{"compound": "Eu3Si6O9N4", "space_group": "P3", "method": "r²SCAN", "K0 [GPa]": 89}
{"compound": "Rh3Zn4", "space_group": "R-3", "method": "r²SCAN", "K0 [GPa]": 181}